| Formula | Case | Theory | Remark | ¹⁷O quadrupolar coupling constant C_Q [MHz] |
|---|---|---|---|---|
| InGaZnO4 quenched into the amorphous state at 270 K ps⁻¹ | O atom (bonded to 2 Ga and 1 Zn; 2.90 Å from the defect) at an O vacancy (charge 0; the missing O was bonded to 2 In and 1 Ga; nearest metals In at 1.0 Å, In at 2.2 Å, Ga at 2.9 Å, Ga at 3.4 Å and Zn at 3.7 Å) | LAK on r²SCAN geometries | such values missed their lab check; a learned potential made the glass; the structure isn't a minimum in HSE06 | 3.64 |